trigonal In₂Ga₂NSb₃ (space group P3m1), +3.6% shear strain between [11-20] and [0001] | DFT-PBEsol | density of states within about 0.2 eV of the Fermi energy: 0.196 states/eV per atom | strain energy: 2.146 meV/atom | shearing stress: 0.734 GPa
trigonal Cd₂SnS₂Se (space group P3m1) | DFT-HSE06 | E_form: -0.52 eV per atom
hexagonal WMoRh₆ (space group P6̄m2) | DFT-PBEsol | E_form: -0.29 eV per atom
Y2Cu6B (space group Fm-3m) | HSEsol | mean atomic volume: 14.8 Å³/atom
tetragonal Sc₂CoIn (space group P4/mmm), -0.5% biaxial strain in the (100) plane | v2-sregTM | theoretical band-gap energy: 0.00 eV
orthorhombic Mg₅TiSn₂ (space group C222) | MACE-MPA-0 (machine-learned potential) | lowest optical-branch frequency at the BZ center (negative for an imaginary mode): 60.70 cm-1
monoclinic B₂BrI₅ (space group Pm), at 6 GPa | r2SCAN+D3(BJ) (remark: without LO-TO splitting) | maximum zone-center phonon frequency (no LO-TO splitting): 768 cm-1
rhombohedral Rb₂FCl (space group R3̄m), on the lattice of Cs2FCl | M06-2X | theoretical Eg (direct): 7.608 eV
hexagonal CuAu (space group P6/mmm) | DFT-HSE06 | theoretical band-gap energy: 0.00 eV
Pt2Si (space group Immm), on the lattice of Cu2Si | DFT-r2SCAN | density of states within about 0.2 eV of the Fermi energy: 0.519 states/eV per atom
cubic HfZrMo₄ (space group F4̄3m), on the lattice of HfZrCo4 | DFT-HSE06 | theoretical band-gap energy: 0.00 eV
ZnSn2 (space group Fm-3m) | optB88-vdW (remark: without LO-TO splitting) | maximum zone-center phonon frequency (no LO-TO splitting): 109 cm-1
tetragonal Ag₂InGaTe₄ (space group I4̄) | DFT-r2SCAN | mean atomic volume: 32.4 Å³/atom
orthorhombic InGa₂AlAs₄ (space group Pmm2), +0.8% biaxial strain in the (100) plane | r2SCAN+D3(BJ)-ATM | mean atomic volume: 24.1 Å³/atom
Rb2BeCdAs2 (space group P-4m2) | DFT-PBEsol | E_form: -0.25 eV per atom
tetragonal Sr₂K₂NiO₂S₂ (space group I4/mmm), on the lattice of Sr2K2NiO2Se2 | r2SCAN+rVV10 | total magnetic moment per atom: 0.21 Bohr magnetons per atom
Ta5V (space group P-3m1) | SevenNet-0 (machine-learned potential) (remark: without LO-TO splitting) | maximum zone-center phonon frequency (no LO-TO splitting): 126 cm-1
Sb4Se4BrCl3 (space group P3m1), -1.2% uniaxial strain along [1-100] | r2SCAN+D3(BJ) (remark: without LO-TO splitting) | maximum zone-center phonon frequency (no LO-TO splitting): 225 cm-1
tetragonal LaYAl₂ (space group P4/mmm) | DFT-PBEsol (remark: without LO-TO splitting) | maximum zone-center phonon frequency (no LO-TO splitting): 222 cm-1
orthorhombic CaO₃ (space group Aea2), +1% biaxial strain in the (001) plane | PBE0 | theoretical band-gap energy: 5.35 eV
orthorhombic Sc₂Fe₂Al (space group Immm) | MACE-MPA-0 (machine-learned potential) | arithmetic mean of the Voigt and Reuss shear moduli: 44.22 GPa | isotropic Young's modulus in the Voigt–Reuss–Hill (VRH) scheme: 114.2 GPa | Poisson's ratio (Hill): 0.291 | longitudinal sound velocity vl (polycrystalline): 5.693 km s⁻¹ | shear sound speed (polycrystalline): 3.090 km s⁻¹ | Debye temperature from elastic constants: 404.1 K
tetragonal MoPt₃Al₂ (space group P4/mmm) | DFT-HSE06 | theoretical band-gap energy: 0.00 eV
CaLuGaSi (space group Amm2) | DFT-HSE06 | theoretical band-gap energy: 0.00 eV
monoclinic Cu₂CdSiSTe₂Se (space group Cm), +3.6% shear strain between [100] and [010] | DFT (LDA) | strain energy: 1.462 meV/atom | shearing stress: 0.564 GPa
orthorhombic SrCo₂O₃ (space group Cmmm) | WC (remark: doubtful) | total magnetic moment per atom: 0.56 Bohr magnetons per atom
triclinic In₂AlGaSe₆ (space group P1), at 6 GPa | DFT-r2SCAN | lowest optical-branch frequency at the BZ center (negative for an imaginary mode): 46.56 cm-1 | average high-frequency dielectric constant: 7.288 | zero-frequency electronic refractive index (directional average): 2.700
monoclinic CsRbLi₃I₅ (space group Cm) | DFT-PBEsol | incompressibility: 12 GPa
tetragonal Cu₂HgI₄ (space group P4̄2m) | DFT (LDA) | hole effective mass mh* harmonically averaged over directions: 0.328 m₀
PtRh (space group R-3m) | DFT-PBEsol (remark: without LO-TO splitting) | maximum zone-center phonon frequency (no LO-TO splitting): 233 cm-1
tetragonal TaPt (space group P4/nmm) | DFT-r2SCAN | crystal density: 18.69 g/cm³ | mean distance to the closest neighbouring atom: 2.691 Å | a-axis lattice constant: 3.345 Å | c-axis lattice parameter: 5.970 Å | min. NN distance for Pt: 2.691 Å
orthorhombic SrAlGaSe₄ (space group Ama2) | DFT-PBEsol | incompressibility: 34 GPa
TiNbSnC (space group P63mc) | DFT (LDA) | E_form: -0.67 eV per atom